Q: What does HSE06 on r2SCAN geometries give for an O atom (bonded to 4 In; 2.88 Å from the defect) at interstitial H (charge +1; as a hydroxyl; nearest metals In at 2.6 Å, In at 2.6 Å, In at 2.7 Å, In at 3.1 Å and In at 3.3 Å) in In$_{2}$O$_{3}$ in the amorphous state (remark: such values missed their lab check; a learned potential made the glass)?
A: The ¹⁷O C_Q is -1.36 MHz.

Task: estimate the HSE06 on r2SCAN geometries result for an O atom (bonded to 1 In and 3 Zn; to 2 In and 2 Zn without the defect; 2.57 Å from the defect) at an O vacancy (charge 0; the missing O was bonded to 1 Ga and 2 Zn; nearest metals Ga at 1.4 Å, Zn at 1.6 Å, Zn at 2.4 Å, Zn at 3.2 Å and In at 3.5 Å) in amorphous InGaZnO4 of low density (5.24 g/cm³) (remark: such values missed their lab check; a learned potential made the glass; the sign means little, as η is near 1).
Answer: ¹⁷O C_Q 3.05 MHz

Task: estimate the r2SCAN result for an O atom (bonded to 4 Zn at 1.93 to 1.98 Å) in amorphous indium gallium zinc oxide with an atomic ratio of In:Ga:Zn = 1:1:4 (quenched structure 2, no defects) (remark: such values missed their lab check; a learned potential made the glass).
Answer: ¹⁷O C_Q -2.29 MHz and quadrupolar asymmetry parameter η$_{Q}$ 0.70

Task: estimate the r2SCAN result for an O atom (bonded to 1 In and 2 Ga; 2.84 Å from the defect) at an O vacancy holding one H (charge -1; as H on metal; the missing O was bonded to 1 In, 1 Ga and 1 Zn; nearest metals In at 2.0 Å, Zn at 2.1 Å, Ga at 2.6 Å, Ga at 3.2 Å and Zn at 3.5 Å) in amorphous indium gallium zinc oxide with an atomic ratio of In:Ga:Zn = 1:2:1 (remark: such values missed their lab check; a learned potential made the glass; metals trap two of the electrons, and in HSE06 such forms are almost never as stable as charge +1; includes a lasting rearrangement of the glass).
Answer: ¹⁷O C_Q 4.77 MHz and quadrupolar asymmetry parameter η$_{Q}$ 0.68

Task: estimate the HSE06 on r2SCAN geometries result for an O atom (bonded to 1 Ga and 2 Zn at 1.81 to 1.95 Å) (the higher in coupling of 2 such) in amorphous Ga-Zn-O with Ga:Zn = 1:2 (quenched structure 1, no defects) (remark: such values missed their lab check; a learned potential made the glass).
Answer: ¹⁷O C_Q 4.88 MHz

Task: estimate the r2SCAN result for an O atom (bonded to 1 In, 1 Ga and 2 Zn; 3.55 Å from the defect) at an O vacancy holding one H (charge -1; as H on metal; the missing O was bonded to 2 In and 1 Ga; nearest metals Ga at 1.7 Å, In at 2.1 Å, Zn at 2.7 Å, In at 3.4 Å and Zn at 3.5 Å) in amorphous indium gallium zinc oxide with an atomic ratio of In:Ga:Zn = 4:2:3 (remark: such values missed their lab check; a learned potential made the glass; it may ionize in a larger cell; metals trap two of the electrons, and in HSE06 such forms are almost never as stable as charge +1; includes a lasting rearrangement of the glass).
Answer: ¹⁷O C_Q -3.25 MHz and quadrupolar asymmetry parameter η$_{Q}$ 0.51

Task: estimate the HSE06 on r2SCAN geometries result for an O atom (bonded to 4 Zn; 3.77 Å from the defect) at an O vacancy (charge +2; the missing O was bonded to 1 In and 3 Zn; nearest metals Zn at 2.0 Å, Zn at 2.2 Å, In at 2.4 Å, Zn at 2.7 Å and Zn at 3.3 Å) in amorphous In-Zn-O with In:Zn = 1:2 (remark: such values missed their lab check; a learned potential made the glass; includes a lasting rearrangement of the glass).
Answer: ¹⁷O C_Q 2.58 MHz

Task: estimate the LAK on r2SCAN geometries result for an O atom (bonded to 3 Ga; 3.43 Å from the defect) at interstitial H (charge -1; as a hydroxyl; nearest metals Ga at 2.3 Å, Zn at 2.8 Å, Ga at 3.0 Å, Ga at 3.1 Å and Ga at 3.1 Å) in amorphous Ga-Zn-O with Ga:Zn = 5:1 (remark: such values missed their lab check; a learned potential made the glass; metals trap two of the electrons, and in HSE06 such forms are almost never as stable as charge +1; the sign means little, as η is near 1).
Answer: ¹⁷O C_Q 3.81 MHz